First-principles data

Hf24In7Ga8B24 (space group P321), temperature: 1000
functional: PET-MAD
thermal expansion anisotropy (α_max − α_min along the cell axes) from 300 K to 1000 K in MD with a universal potential: 1.5 ×10⁻⁶ K⁻¹

Au3GaAl8 (space group Pm-3m), temperature: 1000
functional: PET-MAD
thermal expansion anisotropy (α_max − α_min along the cell axes) from 300 K to 1000 K in MD with a universal potential: 0.0 ×10⁻⁶ K⁻¹